Calculated properties

formula	system	functional	remark	result
non-crystalline In–Ga–Zn oxide with [In]:[Ga]:[Zn] = 2:2:1	14 Zn atoms, quenched, defect-free, sample ID 2	HSE06 on r2SCAN geometries	such values missed their lab check; a learned potential made the glass	mean absolute ⁶⁷Zn quadrupolar coupling constant C_Q over all sites 20.0 MHz; mean absolute value of C_Q (e²qQ/h) for ⁶⁷Zn in the 11 ZnO4 polyhedra 22.0 MHz; mean absolute value of C_Q (e²qQ/h) for ⁶⁷Zn in the 3 ZnO5 polyhedra 12.9 MHz
non-crystalline In–Ga–Zn oxide with [In]:[Ga]:[Zn] = 1:1:2	36 Zn atoms, quenched, defect-free, sample ID 5	LAK on r2SCAN geometries	such values missed their lab check; a learned potential made the glass	mean absolute ⁶⁷Zn quadrupolar coupling constant C_Q over all sites 22.2 MHz; mean absolute value of C_Q (e²qQ/h) for ⁶⁷Zn in the 31 ZnO4 polyhedra 21.8 MHz; mean absolute value of C_Q (e²qQ/h) for ⁶⁷Zn in the 4 ZnO5 polyhedra 17.4 MHz
amorphous In-Ga-Zn oxide (In:Ga:Zn = 3:1:2)	24 Zn atoms, defect-free, quenched sample 5	r2SCAN with semicore states	such values missed their lab check; a learned potential made the glass	mean absolute ⁶⁷Zn quadrupolar coupling constant C_Q over all sites 20.1 MHz; mean absolute value of C_Q (e²qQ/h) for ⁶⁷Zn in the 20 ZnO4 polyhedra 21.6 MHz; mean absolute value of C_Q (e²qQ/h) for ⁶⁷Zn in the 3 ZnO5 polyhedra 11.8 MHz
low-density a-InGaZnO4 model with ρ = 5.53 g·cm⁻³	24 Zn atoms, quenched, defect-free, sample ID 4	r2SCAN with semicore states	such values missed their lab check; a learned potential made the glass	mean absolute ⁶⁷Zn quadrupolar coupling constant C_Q over all sites 23.9 MHz; mean absolute value of C_Q (e²qQ/h) for ⁶⁷Zn in the 22 ZnO4 polyhedra 24.5 MHz
non-crystalline In–Ga–Zn oxide with [In]:[Ga]:[Zn] = 1:3:2	24 Zn atoms, quenched, defect-free, sample ID 2	LAK on r2SCAN geometries	such values missed their lab check; a learned potential made the glass	mean absolute ⁶⁷Zn quadrupolar coupling constant C_Q over all sites 22.6 MHz; mean absolute value of C_Q (e²qQ/h) for ⁶⁷Zn in the 19 ZnO4 polyhedra 23.1 MHz; mean absolute value of C_Q (e²qQ/h) for ⁶⁷Zn in the 4 ZnO5 polyhedra 23.2 MHz
amorphous In-Zn oxide (In:Zn = 1:1)	36 Zn atoms, defect-free, quenched sample 3	LAK on r2SCAN geometries	such values missed their lab check; a learned potential made the glass	mean absolute ⁶⁷Zn quadrupolar coupling constant C_Q over all sites 19.3 MHz; mean absolute value of C_Q (e²qQ/h) for ⁶⁷Zn in the 26 ZnO4 polyhedra 20.6 MHz; mean absolute value of C_Q (e²qQ/h) for ⁶⁷Zn in the 10 ZnO5 polyhedra 15.8 MHz
non-crystalline In–Ga–Zn oxide with [In]:[Ga]:[Zn] = 3:2:1	12 Zn atoms, quenched, defect-free, sample ID 1	r²SCAN	such values missed their lab check; a learned potential made the glass	mean absolute ⁶⁷Zn quadrupolar coupling constant C_Q over all sites 21.3 MHz; mean absolute value of C_Q (e²qQ/h) for ⁶⁷Zn in the 8 ZnO4 polyhedra 23.1 MHz; mean absolute value of C_Q (e²qQ/h) for ⁶⁷Zn in the 4 ZnO5 polyhedra 17.7 MHz
amorphous In-Ga-Zn oxide (In:Ga:Zn = 10:1:1)	6 Zn atoms, defect-free, quenched sample 1	r2SCAN with semicore states	such values missed their lab check; a learned potential made the glass	mean absolute ⁶⁷Zn quadrupolar coupling constant C_Q over all sites 26.8 MHz; mean absolute value of C_Q (e²qQ/h) for ⁶⁷Zn in the 4 ZnO4 polyhedra 30.4 MHz
amorphous In-Zn oxide (In:Zn = 1:3)	54 Zn atoms, defect-free, quenched sample 1	r2SCAN with semicore states	such values missed their lab check; a learned potential made the glass	mean absolute ⁶⁷Zn quadrupolar coupling constant C_Q over all sites 21.6 MHz; mean absolute value of C_Q (e²qQ/h) for ⁶⁷Zn in the 48 ZnO4 polyhedra 21.7 MHz; mean absolute value of C_Q (e²qQ/h) for ⁶⁷Zn in the 5 ZnO5 polyhedra 13.7 MHz
amorphous In-Ga-Zn oxide (In:Ga:Zn = 2:1:1)	18 Zn atoms, defect-free, quenched sample 4	r2SCAN with semicore states	such values missed their lab check; a learned potential made the glass	mean absolute ⁶⁷Zn quadrupolar coupling constant C_Q over all sites 21.3 MHz; mean absolute value of C_Q (e²qQ/h) for ⁶⁷Zn in the 12 ZnO4 polyhedra 22.1 MHz; mean absolute value of C_Q (e²qQ/h) for ⁶⁷Zn in the 6 ZnO5 polyhedra 19.7 MHz